NiS$_{4}$Ti$_{2}$ (C2/m) (2 GPa) was studied in r2SCAN meta-GGA, where its N(E) within ~0.2 eV of E$_{F}$ equals 0.291 states/eV per atom.

ordered MgMnS$_{1.5}$Te$_{0.5}$ (Cm) (parallel (FM) spin order) was studied in r2SCAN meta-GGA, where its highest spin magnetic moment among all atomic sites equals 4.469 μ_B.

As$_{2}$CrPd$_{3}$ (Ibam) was studied in HSE06 hybrid DFT, where its N(E) within ~0.4 eV of E$_{F}$ equals 0.377 states/eV per atom, its spin polarization near the Fermi level equals -24.32 % and its highest spin magnetic moment among all atomic sites equals 3.147 μ_B.

RbYIn2Cl6 (R3) was studied in r2SCAN+rVV10, where its m$_{e}$* equals 1.03 m0.

Within HSEsol, Sr2CuWO6 (C2/m) is found to have a calculated bandgap of 2.99 eV.

MoSe$_{8}$Ti$_{2}$Zr (C2/m) (-1.5% equibiaxial strain in (100)) was studied in HISS, where its calculated bandgap equals 0.00 eV.

Within HISS, Mo4Al3 (Fmmm) is found to have an average volume per atom of 15.0 A^3/atom.

Within HSE06 hybrid DFT, C$_{6}$Ta$_{3}$Ti$_{2}$W (P$\bar{3}$m1) (remark: without LO-TO splitting) is found to have a highest-frequency Γ mode without LO–TO splitting of 724 cm-1.

Within DFT (PBEsol), HfZnZr$_{4}$ (P4/mmm) (+1.5% equibiaxial strain in (100)) is found to have a N(E) within ~0.2 eV of E$_{F}$ of 1.206 states/eV per atom, an E$_{strained}$ − E$_{unstrained}$ of 4.166 meV per atom and an average in-plane normal stress (+ tensile, − compressive) of 2.271 GPa.

Cd3PbTe4 (P-43m) was studied in DFT (PBEsol), where its average volume per atom equals 37.3 A^3/atom.

CCr$_{2}$Mo (Cmcm) (+1.5% strain along [100], no Poisson relaxation) was studied in r2SCAN meta-GGA, where its average distance from each atom to its closest neighbor equals 2.145 Å, its minimum distance from Mo to its nearest neighbors equals 2.301 Å and its longest Mo bond length in the first coordination shell equals 2.974 Å.

N$_{2}$TeZr$_{2}$ (Immm) (+3% equibiaxial strain in (001), other strain components zero) was studied in r2SCANh, where its calculated minimum direct band gap equals 1.199 eV and its median photon energy hν for optical transitions equals 4.706 eV.

Within r2SCAN+rVV10, ordered W$_{0.5}$Mo$_{0.5}$S$_{0.25}$Se$_{1.75}$ (P3m1) (+1.5% equibiaxial strain in (0001)) is found to have a hole effective mass (harmonic mean over directions) of 1.003 m0, an E$_{strained}$ − E$_{unstrained}$ of 6.383 meV per atom and an average in-plane normal stress (+ tensile, − compressive) of 3.396 GPa.

Within HSE12s, Co$_{3}$Mn$_{3}$Ni$_{2}$ (Immm) (+2% equibiaxial strain in (100)) is found to have a net spin moment of 2.26 μB per atom.

Within r2SCAN meta-GGA, BaFeLaMg$_{2}$ (P4/mmm) (Pmmm ordering) is found to have a N(E) within ~0.4 eV of E$_{F}$ of 0.818 states/eV per atom and an energy relative to the P4/mmm ordering of 0.002 meV per atom.

Br$_{2}$CaClCs (Cmcm) was studied in r2SCAN meta-GGA, where its average volume per atom equals 34.8 A^3/atom.

VMo2S4Te2 (P3m1) (on the lattice of WMo2S4Te2) was studied in rev-vdW-DF2, where its N(E) within ~0.2 eV of E$_{F}$ equals 0.347 states/eV per atom, its spin polarization near the Fermi level equals -40.04 % and its highest spin magnetic moment among all atomic sites equals 0.611 μ_B.

Within optB88-vdW, ordered HfSe$_{0.5}$Te$_{0.25}$S$_{1.25}$ (Cm) is found to have a m$_{e}$* of 0.42 m0.

Experiment gives VCo2Sn (Fm-3m) a saturation moment per atom of 0.302 μB (L2_1 Heusler). VCo2Sn (Fm-3m) was studied in r2SCAN meta-GGA, where its net spin moment equals 0.75 μB per atom.

Within r2SCAN meta-GGA, Al$_{2}$Ba$_{2}$O$_{5}$ (Immm) (remark: doubtful) is found to have a hole effective mass (harmonic mean over directions) of 2.021 m0.

Within vdW-DF2, ordered Sn$_{0.5}$Ge$_{0.5}$ (C2/m) (+0.8% equibiaxial strain in (001)) is found to have a N(E) within ~0.2 eV of E$_{F}$ of 0.047 states/eV per atom.

Within MACE-MPA-0+D3(BJ) (machine-learned potential), ordered Hf$_{0.5}$Ti$_{0.5}$NiSi (R3m) (-1.5% equibiaxial strain in (0001)) is found to have an E$_{strained}$ − E$_{unstrained}$ of 6.439 meV per atom and an average in-plane normal stress (+ tensile, − compressive) of -4.725 GPa.

Within DFT (PBEsol), NaC$_{9}$H$_{7}$O$_{7}$ (P$\bar{1}$) (-1.5% strain applied along the [001] axis) (remark: doubtful) is found to have a hole effective mass (harmonic mean over directions) of 2.656 m0.

Within r2SCAN meta-GGA, Cd$_{2}$PtSn (Cmc2$_{1}$) (-0.5% strain applied along the [001] axis) is found to have an a of 4.014 Å, a b lattice parameter of 9.810 Å, a length of lattice vector c of 8.537 Å, a density ρ of 10.64 g/cm3, an average distance from each atom to its closest neighbor of 2.775 Å and a minimum distance from Cd to its nearest neighbors of 2.815 Å.

Within HSE06 hybrid DFT, CuO$_{3}$Y (R$\bar{3}$c) (+1.6% equibiaxial strain in (0001)) is found to have a calculated bandgap of 0.00 eV.

AlCaLi$_{2}$ (P6$_{3}$/mmc) was studied in PET-OMAD-S (machine-learned potential) (remark: without LO-TO splitting), where its highest-frequency Γ mode without LO–TO splitting equals 360 cm-1.

Pt$_{4}$S$_{4}$Se$_{6}$Ti (P3m1) was studied in DFT-LDA, where its N(E) within ~0.4 eV of E$_{F}$ equals 0.244 states/eV per atom.

Within HSE06 hybrid DFT, CoNi$_{3}$ (P$\bar{6}$m2) (+1.5% equibiaxial strain in (0001), other strain components zero) is found to have a calculated bandgap of 0.00 eV.

Within HSE06+D3, CI$_{2}$Se$_{4}$ (Pna2$_{1}$) (2 GPa) is found to have a calculated bandgap of 2.10 eV.

PSnTe$_{2}$Y$_{4}$ (Imma) (ordered C2/m structure with 62% unlike-atom pairs) was studied in DFT (PBEsol), where its N(E) within ~0.4 eV of E$_{F}$ equals 0.286 states/eV per atom, its Voigt–Reuss–Hill shear modulus equals 40.82 GPa, its Young's modulus (Voigt–Reuss–Hill average) equals 102.3 GPa, its highest Gamma-point phonon wavenumber of the calculated cell equals 206.8 cm-1, its total energy with respect to the P2/m configuration with 46% unlike-atom pairs equals 71.20 meV per atom and its VRH Poisson's ratio equals 0.253.

AuBTi (P$\bar{3}$m1) was studied in DFT-LDA, where its N(E) within ~0.2 eV of E$_{F}$ equals 0.425 states/eV per atom.

Within DFT (PBEsol), CaIn2Sb (P4/mmm) (at 4.5 GPa) (remark: doubtful) is found to have an average band velocity magnitude at E$_{F}$ of 7.752 10⁵ m/s.